Simulation summary

Formula  Symmetry  Method  Remark  Bulk over shear modulus  Longitudinal sound speed [km/s]  Transverse sound speed [km/s]  Mean sound speed [km/s]  Debye temperature [K]  Minimum lattice thermal conductivity [W/(m K)]
Y2Zr3Zn2  R3m  DFT-r2SCAN  metallic, and in good metals electrons carry most of the heat  1.93  4.62  2.56  2.85  299  0.67
Ni5Zn4Ga  P4/mmm  DFT-r2SCAN  metallic, and in good metals electrons carry most of the heat  2.78  5.33  2.63  2.95  388  1.1